At the DFT (r2SCAN) level, a neutral vacant Si site in monoclinic Gd₄Si₃S₁₂ (P2₁/c, #14) shows a M_tot(with vacancy) − M_tot(pristine) of 0.00 μB.
At the r2SCAN+rVV10 level, a neutral vacant Te site in trigonal Li₂TeCl₆ (P321, #150) shows a M_tot(with vacancy) − M_tot(pristine) of 0.00 μB.
At the DFT (r2SCAN) level, a neutral O vacancy in CaNb2O6 (Pbcn) shows a M_tot(with vacancy) − M_tot(pristine) of 0.00 μB.
At the DFT (r2SCAN) level, a neutral vacant In site in hexagonal InIrSm (P6̄2m, #189) (remark: 4f moments left out) shows a M_tot(with vacancy) − M_tot(pristine) of 0.00 μB.
At the DFT (r2SCAN) level, a neutral vacant Fe site in orthorhombic Fe₁₀Tm₉Ge₁₀ (Immm, #71) (remark: 4f moments left out) shows a M_tot(with vacancy) − M_tot(pristine) of 2.2 μB.
At the DFT (r2SCAN) level, a neutral vacant Fe site in rhombohedral Fe₃MnSc₂ (R3̄m, #166) shows a M_tot(with vacancy) − M_tot(pristine) of 0.42 μB.
At the DFT (r2SCAN) level, a neutral vacant Hf site in tetragonal Hf₃GeO₈ (I4̄2m, #121) shows a M_tot(with vacancy) − M_tot(pristine) of 0.00 μB.
According to DFT (r2SCAN), a neutral vacant Cu site in tetragonal SnHgCu₂Te₄ (I4̄2m, #121) has a M_tot(with vacancy) − M_tot(pristine) of 0.00 μB.
At the r2SCAN+U level, a neutral vacant O site in monoclinic MnSrGe₂O₆ (C2/c, #15) shows a M_tot(with vacancy) − M_tot(pristine) of 0.00 μB.
According to r2SCAN+rVV10, a neutral vacant Cu site in triclinic CdCuAgSiTeSe₃ (P1, #1) has a M_tot(with vacancy) − M_tot(pristine) of 0.00 μB.
At the DFT (r2SCAN) level, a neutral O vacancy in Ba2ZnOsO6 (Fm-3m) shows a M_tot(with vacancy) − M_tot(pristine) of 2 μB.
At the DFT (r2SCAN) level, a neutral vacant Se site in monoclinic GaInAg₂Te₂Se₂ (C2, #5) shows a M_tot(with vacancy) − M_tot(pristine) of 0.00 μB.
At the DFT (r2SCAN) level, a neutral vacant Si site in tetragonal BeAg₂SiS₄ (I4̄, #82) shows a M_tot(with vacancy) − M_tot(pristine) of 0.00 μB.
According to DFT (r2SCAN), a neutral In vacancy in CeIrIn2 (Cmcm) has a M_tot(with vacancy) − M_tot(pristine) of 0.19 μB.
According to r2SCAN+rVV10, a neutral vacant Te site in tetragonal AlHg₂AgTe₄ (I4̄2m, #121) has a M_tot(with vacancy) − M_tot(pristine) of 0.00 μB.
At the DFT (r2SCAN) level, a neutral vacant Al site in monoclinic Al₂GaN₃ (Cm, #8) shows a M_tot(with vacancy) − M_tot(pristine) of 3 μB.